RPBE at r2SCAN's lattice run on ferroelectric orthorhombic HfO2, aluminum replacing hafnium complexed with nitrogen replacing oxygen, charge +1, at a 3-fold site of O, C1 symmetry, local vibrational mode: the only one, mainly a stretch of O-N (remark: its lab check passed, but had no case like this) finished: harmonic frequency = 905 1/cm
r2SCAN+rVV10 run on SiO2(101) (α-cristobalite, 4.9 single silanols/nm²), band of the umbrella of CH3 bonded to N (one mode per cell) at the reacting site after the step O-HfCl3* + MeNH2 → O-HfCl2(NHMe)* + HCl (earlier: HfCl4 binds at O-H and loses Cl as HCl), supercell cross-section 1.6 nm² (remark: such values missed their lab check in r2SCAN+rVV10; the product may have lower forms) finished: harmonic vibrational frequency = 1448 1/cm
GGA-PBEsol run on clean, 2×1-reconstructed (001) face of silicon, band of the Ge-Si stretch of SiH bonded to two Cl and Ge (one mode per cell) at the reacting site after the step SiH2Cl2(g) → SiHCl2* + H* (at the two atoms of one dimer (bare Ge and bare Ge)), supercell cross-section 2.4 nm² (remark: the product may have lower forms) finished: harmonic vibrational frequency = 340 1/cm
rev-vdW-DF2 run on clean (111) surface of iridium, band of the Hf-N stretch of N bonded to two C, Hf and Ir (mixed with the skeletal bend at N bonded to two C, Hf and Ir; one mode per cell) at the reacting site after the step Hf(NMe2)4 → Hf(NMe2)3* + NMe2*, supercell cross-section 1.0 nm² (remark: such values missed their lab check in r2SCAN+rVV10; the product may have lower forms) finished: harmonic vibrational frequency = 514 1/cm
r2SCAN+rVV10 run on β-Si3N4(0001) with 6.0 NH2 and 6.0 NH per nm², band of the bend of NH bonded to two Si (the higher in wavenumber of 2 such; one mode per cell) at the reacting site before the step N-MoF5* + NH3 → N-MoF4(NH2)* + HF (earlier: MoF6 binds at N-H and loses F as HF; one surface proton had also moved), 1.5 nm² cell (remark: such values missed their lab check in r2SCAN+rVV10) finished: harmonic vibrational frequency = 1227 1/cm, ν̃_harm with H replaced by ²H = 1026 1/cm
HSE run on 2H-MoS2, selenium replacing sulfur complexed with an interstitial hydrogen atom, 2H polytype, at the measured lattice, charge -1, Cs symmetry, local vibrational mode: the highest of 3, mainly a stretch of S-H (remark: rough, as the stretch pulls hard on its neighbours) finished: harmonic frequency = 1949 1/cm
RPBE at r2SCAN's lattice run on cubic BAs (F-43m), As on B's site next to C on As's site, charge -1, C3v symmetry, local vibrational mode: the highest of 4, 2-fold degenerate (remark: the cell may be too small; may depend on the cell's size and k-points) finished: harmonic frequency = 859 1/cm
r2SCAN+rVV10 run on amorphous InGaZnO4 with 6.9 OH per nm², band of the Ga-O stretch of OH bonded to Ga and Ti (one mode per cell) at the reacting site after the step O-H* + TiCl4 → O-TiCl3* + HCl, 1.2 nm² cell (remark: such values missed their lab check in r2SCAN+rVV10; one small patch, and a learned potential made the glass; the product may have lower forms) finished: harmonic vibrational frequency = 495 1/cm
GGA-PBEsol run on hydroxylated α-Al2O3(0001), with 15.3 bridging OH per nm², band of the antisymmetric C-H stretch of CH2 bonded to C and Ru (2 modes per cell) at the reacting site after the step Ru(dmbd)(CO)3 → Ru(dmbd)(CO)2* + CO (dmbd = 2,3-dimethylbutadiene), 1.4 nm² cell (remark: such values missed their lab check in r2SCAN+rVV10; the product may have lower forms) finished: intensity-weighted mean harmonic frequency = 3079 1/cm
GGA-PBEsol run on clean, 2×1-reconstructed (001) face of germanium, band of the symmetric As-H stretch of AsH2 bonded to Ge (one mode per cell) at the reacting site after the step AsH3(g) → AsH2* + H* (at the two atoms of one dimer (bare Ge and bare Ge)), supercell cross-section 2.6 nm² (remark: the product may have lower forms) finished: harmonic vibrational frequency = 2054 1/cm
r²SCAN run on cubic GaAs, antisite arsenic on the gallium sublattice complexed with carbon replacing arsenic, charge 0, C3v symmetry, local vibrational mode: the 2nd highest of 2 finished: harmonic frequency = 438 1/cm, harmonic frequency calculated in the 64-atom host supercell with one k-point = 442 1/cm, harmonic vibrational wavenumber after ¹²C → ¹³C isotopic substitution of the defect's C = 422 1/cm
rev-vdW-DF2 run on clean (110) surface of molybdenum, band of the antisymmetric deformation of CH3 bonded to Pt (mixed with the antisymmetric deformation of CH3 bonded to two Mo and Pt; 2 modes per cell) at the reacting site after the step Pt(MeCp)Me3 → Pt(MeCp)Me2* + Me*, supercell cross-section 1.1 nm² (remark: such values missed their lab check in r2SCAN+rVV10; other bonds also changed, which the equation doesn't show; the product may have lower forms) finished: intensity-weighted mean harmonic frequency = 1404 1/cm
RPBE at r2SCAN's lattice run on alpha-GaN, scandium replacing gallium complexed with interstitial nitrogen, charge 0, C1 but nearly Cs symmetry, local vibrational mode: the highest of 3, mainly a stretch of N-N finished: harmonic frequency = 1265 1/cm
rev-vdW-DF2 run on Ru(0001) covered by a quarter monolayer of hcp-hollow O in a (2×2) structure, band of the C-C stretch of CH bonded to two C and Pt (mixed with the bend of CH bonded to two C and Pt; C-C stretch of CH3 bonded to C; the 3rd highest in wavenumber of 3 such; one mode per cell) at the reacting site after the step Pt(MeCp)Me3 → Pt(MeCp)Me2* + Me*, supercell cross-section 1.0 nm² (remark: such values missed their lab check in r2SCAN+rVV10; the product may have lower forms) finished: harmonic vibrational frequency = 1226 1/cm
PBEsol at r2SCAN's lattice run on tetragonal TiSrO3 (No. 140), vacancy on the strontium sublattice complexed with an interstitial hydrogen atom, charge -1, Cs symmetry, local vibrational mode: the 2nd highest of 2, a bend or wag of H across its bond to O (remark: the perfect host has unstable modes in r2SCAN) finished: harmonic frequency = 844 1/cm
rev-vdW-DF2 run on hexagonal La2O3(0001) hydroxylated to 10.0 OH groups per nm², band of the Hf-O stretch of OH bonded to Hf and two La (mixed with the skeletal bend at La bonded to eight O; bend of OH bonded to three La; one mode per cell) at the reacting site before the step O-H* + O-HfCl3* → (O)2HfCl2* + HCl (earlier: HfCl4 binds at O-H and loses Cl as HCl), supercell cross-section 1.2 nm² (remark: such values missed their lab check in r2SCAN+rVV10; one of several forms of this termination) finished: harmonic vibrational frequency = 460 1/cm